rev-vdW-DF2 gives CHCCHCCCHCO(a) → CHCCHCCCH(a) + CO(a) on the ruthenium (10-11) surface a stretched C–C distance of the dissociating bond in the transition state of 1.56 Å, an imaginary frequency of the transition state (magnitude, rigid slab) of 123 cm^-1, a net Bader charge on the adsorbate in the activated complex of -1.32 e and a ΔE_ZPE‡ for the forward reaction of -0.05 eV.
rev-vdW-DF2 predicts that CH₃CH₂C(O)CCCHCHC(a) → CH₃CH₂C(C)O(a) + CCHCHC(a) on the molybdenum (321) surface has a stretched C–C distance of the dissociating bond in the transition state of 1.92 Å, an imaginary frequency of the transition state (magnitude, rigid slab) of 418 cm^-1, a net Bader charge on the adsorbate in the activated complex of -3.15 e and a ΔE_ZPE‡ for the forward reaction of -0.05 eV.
rev-vdW-DF2 gives the reaction CH2CH* → CH2* + CH* on Cu(111) a stretched C–C distance of the dissociating bond in the transition state of 2.29 Å, an imaginary frequency of the transition state (magnitude, rigid slab) of 113 cm^-1, a net Bader charge on the adsorbate in the activated complex of -0.84 e and a ΔE_ZPE‡ for the forward reaction of -0.11 eV.
rev-vdW-DF2 gives the elementary step CH₂CC(C)CHCHC* → CH₂CCCHCHC* + C* on NiSi(111) with mixed Ni/Si termination a stretched C–C distance of the dissociating bond in the transition state of 2.27 Å, an imaginary frequency of the transition state (magnitude, rigid slab) of 222 cm^-1, a net Bader charge on the adsorbate in the activated complex of -4.53 e and a ΔE_ZPE‡ for the forward reaction of -0.07 eV.
rev-vdW-DF2 gives CHCHCHCC* → CHCHCH* + C2* over Ni-terminated δ-Ni₂Si (100) (b < a < c) a stretched C–C distance of the dissociating bond in the transition state of 2.08 Å, an imaginary frequency of the transition state (magnitude, rigid slab) of 327 cm^-1, a net Bader charge on the adsorbate in the activated complex of -1.93 e and a ΔE_ZPE‡ for the forward reaction of -0.11 eV.
rev-vdW-DF2 gives CHCH(C)O(ads) → CHCHO(ads) + C(ads) on Ir(211) a stretched C–C distance of the dissociating bond in the transition state of 2.13 Å, an imaginary frequency of the transition state (magnitude, rigid slab) of 333 cm^-1, a net Bader charge on the adsorbate in the activated complex of -0.85 e and a ΔE_ZPE‡ for the forward reaction of -0.06 eV.
rev-vdW-DF2 predicts that the elementary step CH₃C* → CH₃* + C* on CoSi(100) with mixed Co/Si termination has a stretched C–C distance of the dissociating bond in the transition state of 2.19 Å, an imaginary frequency of the transition state (magnitude, rigid slab) of 470 cm^-1, a net Bader charge on the adsorbate in the activated complex of -1.76 e and a ΔE_ZPE‡ for the forward reaction of -0.10 eV.
rev-vdW-DF2 gives the splitting of CH₃CCHC(CH₃)O* into CH₃CCH* and CH₃CO* on the CoSi₂(111) surface with silicon as the outermost layer a stretched C–C distance of the dissociating bond in the transition state of 2.01 Å, an imaginary frequency of the transition state (magnitude, rigid slab) of 300 cm^-1, a net Bader charge on the adsorbate in the activated complex of -2.17 e and a ΔE_ZPE‡ for the forward reaction of -0.07 eV.